Calculated properties

CrZnTe2(11-20) surface in R-3m, 7.9 Å slab by DFT-LDA (remark: not the ground state) -> average DOS within approximately ±0.2 eV of the Fermi level 0.513 states/eV per atom, spin polarization near the Fermi level 24.83 %, highest spin magnetic moment among all atomic sites 3.770 Bohr magnetons
iridium oxide in P42/mnm by DFT (PBE) -> average DOS within approximately ±0.2 eV of the Fermi level 0.471 states/eV per atom